{"formula": "Sr₂RhAgN (strontium rhodium silver nitride)", "sg": "P4/mmm, No. 123", "xc": "DFT (r2SCAN)", "perceptual lightness L*": 78, "redness (a*)": 0.00, "b*": 3, "chroma in the CIE L*a*b* colour space": 3}
{"formula": "CuAuTeSe3", "sg": "P21/m", "xc": "DFT (r2SCAN)", "perceptual lightness L*": 73, "redness (a*)": -1, "b*": 2, "chroma in the CIE L*a*b* colour space": 2}
{"formula": "BaPtAl₄ intermetallic", "sg": "Pmma, No. 51", "xc": "DFT (r2SCAN)", "perceptual lightness L*": 78, "redness (a*)": 1, "b*": -2, "chroma in the CIE L*a*b* colour space": 2}
{"formula": "Nb₄Ru₅Ir intermetallic", "sg": "P1̄, No. 2", "xc": "DFT (r2SCAN)", "perceptual lightness L*": 82, "redness (a*)": 0.00, "b*": 0.00, "chroma in the CIE L*a*b* colour space": 1}